compound; symmetry; system; theory; remark; initial-state contribution to the Zr 3d core-level shift relative to substitutional Zr on the Al site in charge state +1 [eV]
alpha-Al2O3; R-3c; germanium–zirconium defect pair (GeAl–ZrAl), charge -2, atom: Zr with 6 O at 2.00 to 2.24 Å, part of the defect; r2SCAN ΔSCF; such values missed their lab check, which had only other elements; -2.69